Formula; Space group; System; Functional; Remark; Result
Hf0.5Zr0.5O2 (polar orthorhombic Pca2₁) doped with Sr on 6.25% of the cation sublattice and charge-balanced by vacancies on 3.12% of O sites; -; mechanically free, single Hf15Zr15Sr2O62 SQS, monodomain, long axis as 1, polarization as 3, sign of P taken from the fluorite reference; GGA-PBEsol; not checked against measurements; "second-order elastic constant C11 340 GPa; second-order elastic constant C22 337 GPa; second-order elastic constant C33 342 GPa; second-order elastic constant C23 115 GPa; second-order elastic constant C13 111 GPa; second-order elastic constant C12 136 GPa"
amorphous In-Ga-Zn oxide (In:Ga:Zn = 1:1:4); -; "O atom (bonded to 1 In, 1 Ga and 1 Zn; 2.84 Å from the defect) at an O vacancy holding one H (charge +1; as H on metal; the missing O was bonded to 2 Ga and 1 Zn; nearest metals Zn at 1.9 Å, Ga at 1.9 Å, Ga at 1.9 Å, Ga at 3.2 Å and Ga at 3.4 Å)"; r²SCAN; "not checked against measurements; a learned potential made the glass; without the cell's charged background, about 0.2 eV higher per unit of positive charge; with the core hole its sign may differ"; "O 1s binding energy shift in the initial-state approximation, relative to the O mean in the pristine film 0.31 eV; initial-state contribution to the O 1s binding energy shift, referenced to the same atom with no defect present 0.34 eV"
hcp ruthenium; P63/mmc; V_Ru–Ta_Ru pair, at the energy minimum of the migration path; RPBE; "a rival form or path lies close; the same calculation in PBEsol missed its lab check"; "minimum principal component of the elastic dipole tensor (positive = expansive) -2.1 eV; intermediate principal elastic dipole component (sign convention: positive = expansive) -0.7 eV; maximum eigenvalue of the elastic dipole tensor Pij (positive = expansive) 2.9 eV"
adsorbed CH4 on β-Ga2O3(010) after fluorination to 2.9 terminal plus 8.7 bridging F per nm²; -; undissociated, 0.73 molecules/nm²; RPBE-D3//r2SCAN+rVV10; "not checked against measurements; the surface is metastable, as it has a lower form"; binding energy to the surface (negative if bound) -0.17 eV
Sb_2 on clean monoclinic HfO2(-111); -; prior to any reaction with the substrate; HSE06+D3(BJ)//r2SCAN+rVV10; "the same calculation in r2SCAN+rVV10 missed its lab check; the heaped form may be barely stable, or a saddle"; energy of the heaped or upright form less the flat-lying form 0.99 eV
magnesium aluminate spinel; Fd-3m; Cu_Al; G₀W₀@r2SCAN + r2SCAN relaxation energies; "less sure for a partly filled d or f shell; the carriers may be the host's own; a charge may not be stable; the host's gap may be too narrow; a doubtful quasiparticle; not converged with the cell's size; not checked against measurements"; (+1/+2) charge transition level above the VBM 0.69 eV
gas-phase reaction HfF4(PMe3) → HfF4 + PMe3; -; -; r2SCAN-D4//PBE0-D3(BJ); not checked against measurements; BDE at 298 K 87.0 kJ/mol
hydrogenated amorphous silicon nitride (SiN:H) with 20% H (modelled as Si44N62H26); -; reaction Si-N + NH3 → Si-NH2 + H-N of one molecule with one Si-N bond, at one 1.72 Å bond picked as typical, with the attacked Si bonded to 4 N, and the leaving N to 3 Si at angles of 123° and 147° to the bond; transition-state theory on r2SCAN+rVV10; "not checked against measurements; the glass is a bond-switching model; other bonds change too; the attacked bond doesn't fully break; no tunnelling or back reaction"; "log10 of the frequency factor in s⁻¹ at 25 °C, zero-point term included 13.0; lg k at 400 °C (rate constant k in s⁻¹, reactant molecule already beside the bond) -18.2; log10 of the reaction rate per bond in s⁻¹ at 400 °C, in equilibrium with the gas at 1 bar -24.9; log10 of the frequency factor in s⁻¹ at 400 °C, zero-point term included 12.5; lg k at 900 °C (rate constant k in s⁻¹, reactant molecule already beside the bond) -5.3; log10 of the reaction rate per bond in s⁻¹ at 900 °C, in equilibrium with the gas at 1 bar -12.3"
wurtzite Al0.75Sc0.25N with Ga on 8.33% of the cation sites; -; (0001) film at +3% biaxial strain, one quasi-random Al32Sc12Ga4N48 cell, lowest unconstrained path found for polarization reversal in 48 formula units; r²SCAN; not checked against measurements; barrier height for polarization switching 56.1 meV per formula unit
adsorbed O2 on the iridium (111) surface already bearing 1.9 methylcyclopentadienyl groups per square nanometer; -; periodic surface cell of 1.61 square nanometres; rev-vdW-DF2; -; "minimum adsorbate–surface O–Ir distance 1.99 Å; O–O bond length in the adsorbate 1.44 Å"
amorphous ZrO2 between TiN(001) electrodes with 5.2 more O per nm²; -; "Zr atom (bonded to 7 O at 2.06 to 2.34 Å and 1 N at 2.64 Å; 2.5 Å into the amorphous ZrO2 from the electrode's outer plane) in a stack"; LAK ΔSCF on r2SCAN geometries; "atoms' shifts narrowly missed their lab check; one small model of the interface; the oxide's binding energies are probably too high"; Fermi-referenced Zr 3d binding energy of the solid minus the vacuum-referenced value for ZrF4 gas -9.10 eV
the aqueous cleavage of the Al-O bond of Al(OH)2(H2O)-OSi(OH)3 (a cluster model of a silicate of Al) by HF2⁻; -; 3 further explicit waters, etchant at 1 mol/L, a path on which the metal first binds the new group; ωB97M-V/SMD//B3LYP-D4; "this method missed its lab check; the metal has fewer neighbors than in many solids, so may react far more easily than its film; the metal may hold too few waters; ωB97M-V's barriers on metals are below measured ones; forms with a further bridge, which can be much lower, were left out"; "gas-phase electronic energy term in the Gibbs free energy barrier ΔG‡ at 25 °C 141.3 kJ/mol; continuum solvation term of the activation Gibbs energy ΔG‡ at 25 °C -73.4 kJ/mol; zero-point energy contribution to the Gibbs free energy of activation at 25 °C -11.9 kJ/mol; thermal enthalpy correction to ΔG‡ (excluding ZPE) at 25 °C -4.3 kJ/mol; activation entropy term −TΔS‡ at 25 °C 8.0 kJ/mol"
a 6-atom Cu cluster on monolayer 1T-PtSe2; -; lowest form found, unreacted with the surface; HSE06+D3(BJ)//r2SCAN+rVV10; the same calculation in r2SCAN+rVV10 missed its lab check; "island binding energy per atom with respect to well-separated adatoms (> 0 if bound) 0.62 eV; cohesive energy per atom of the adsorbed cluster, including its bonding to the surface, vs. free atoms (positive = bound) 2.38 eV; E_frag (4 + 2 atoms, fragments adsorbed) 1.73 eV"
gas-phase oxidative addition MoCp(CO)(NO) + H2 → MoH2Cp(CO)(NO); -; -; PW6B95-D3(BJ)//ωB97X-D3(BJ) (ωB97X-V for some structures); the same calculation in ωB97M-V missed its lab check on activation energies; transition-state enthalpy at 298 K (relative to the separated reactants, quintet path, step 2 of 2) 201.1 kJ/mol
gas-phase reaction Mo(PhMe)2 → Mo(cyclo[C(CH2)CHCHCHCHCH])(PhMe) + H; -; -; a collision-limit estimate on ωB97M(2)//PBE0-D3(BJ) with Lindemann falloff; not checked against measurements; log10(k_max / s⁻¹) at 300 °C in 100 Pa N2, with k_max an upper bound on the rate constant -17.1
beta-silicon nitride; P63/m; V_N–Mg_Si pair, defect charge +1, Cs point symmetry; HSE06 at r2SCAN's lattice; -; mean Mg–N distance (defect Mg to 3 N neighbours) 1.908 Å